CN₂Nb₂V (P6̄m2, #187) was studied in DFT-PBEsol, where its DOS near E_F (about ±0.2 eV) equals 0.415 states/eV per atom, its Hill shear modulus equals 195.2 GPa, its Hill-averaged Young's modulus equals 486.0 GPa, its c11 equals 554.2 GPa, its c12 equals 208.4 GPa and its c13 equals 130.0 GPa.